According to PBEsol, the band of the Si-O stretch of OH bonded to Si (the lower in wavenumber of 2 such; one mode per cell) at the reacting site after the step O-Ru(EtCp)* + N2H4 → O-Ru(NHNH2)* + EtCpH (earlier: Ru(EtCp)(dmpd) binds at O-H and loses dmpd as Hdmpd; dmpd = 2,4-dimethylpentadienyl) on α-cristobalite SiO2(101) with 4.9 single silanols per nm² (1.6 nm² cell) (remark: the product may have lower forms) has a mean length of the bonds involved in the stretch of 1.638 angstrom.